DFT results

[r2SCAN molecular dynamics] F-modified hydroxylated m-HfO₂(1̄11) (2.3 terminal + 2.3 bridging OH/nm², 3.1 OH/nm² replaced by F), recoil ejection of HfF from the surface, centre-of-mass kick of 22.6 eV on HfF along the outward normal, anchored by 5 Hf-O and 1 Hf-F bonds, Hf 1.85 Å under the highest atom, 1.31 nm² cell, 0 K, one trajectory, fragment defined as the kicked atoms plus attached ligands, excluding any that came off (remark: may be off, as the trajectory didn't conserve energy well): maximum force holding the departing fragment back = 8.10 eV/Å, upward displacement of the departing fragment at the peak retarding force = 2.18 angstrom